DFT results

| Compound | System | Functional | Remark | Result |
|---|---|---|---|---|
| bare CoSi2(111), ending in a Si-Co-Si trilayer | C atom (bonded to 3 H and C; one of 4 alike) of intact adsorbed Zr(NEtMe)4, coverage 0.91 per nm² | RPBE ΔSCF on r2SCAN+rVV10 geometries | its lab check passed, but had no case like this | C 1s XPS peak position on a Fermi-referenced binding-energy scale calibrated with one measured line 285.09 eV |
| gaseous tricarbonyl(methylcyclopentadienyl)manganese (Mn(MeCp)(CO)3) | C atom (bonded to 3 H and C), molecule in isolation | RPBE ΔSCF on r2SCAN+rVV10 geometries | its lab check passed, but lacked some of these elements | carbon 1s ionisation energy referred to the vacuum level and calibrated against one measured line 291.11 eV; E_B(C 1s) − E_B(C 1s of C bonded to 4 H in gas-phase CH4) 0.27 eV |